| crystal | space group | system | functional | remark | result |
|---|---|---|---|---|---|
| Os4Au5 | I4/mmm | - | PBEsol | - | D(E) averaged from about 0.2 eV below to about 0.2 eV above EF 0.819 states/eV per atom; G_VRH 81.99 GPa; polycrystalline Young's modulus (Hill) 221.0 GPa; elastic stiffness constant C11 306.6 GPa; elastic stiffness constant C12 185.6 GPa; elastic stiffness constant C13 207.6 GPa |
| AlAgF6 | R-3 | - | AM05 | doubtful: the average over energy may be far from the value at the Fermi level itself, and can even change the other way | D(E) averaged from about 0.2 eV below to about 0.2 eV above EF 1.319 states/eV per atom |
| IrRu7W2 | P3m1, No. 156 | - | HSE06 | - | D(E) averaged from about 0.2 eV below to about 0.2 eV above EF 0.641 states/eV per atom |
| AuGeSb | F-43m | - | HSE06 | - | D(E) averaged from about 0.2 eV below to about 0.2 eV above EF 0.188 states/eV per atom; mean magnitude of the group velocity on the Fermi surface 9.286 10⁵ m/s |
| Lu2Ni4InSi3 | P-4m2 | on the lattice of La2Ni4InSi3 | LAK | - | D(E) averaged from about 0.2 eV below to about 0.2 eV above EF 0.538 states/eV per atom |
| Ni3CoGeSi3 | Pm, No. 6 | - | r2SCAN+rVV10 | - | D(E) averaged from about 0.2 eV below to about 0.2 eV above EF 0.262 states/eV per atom |
| PdPt2NiSi4 | Pm, No. 6 | - | PBEsol | doubtful: the average over energy may be far from the value at the Fermi level itself, and can even change the other way | D(E) averaged from about 0.2 eV below to about 0.2 eV above EF 0.273 states/eV per atom |
| Pu | Fddd, No. 70 | +3.6% biaxial strain in the (010) plane | LDA+SOC | doubtful: it relaxed to a cell whose proportions differ from the given one's by over 8% | D(E) averaged from about 0.2 eV below to about 0.2 eV above EF 2.022 states/eV per atom; mean magnitude of the group velocity on the Fermi surface 1.822 10⁵ m/s; strain-induced change in total energy 50.96 meV atom⁻¹; mean in-plane stress σ∥ (positive = tensile) 12.45 GPa |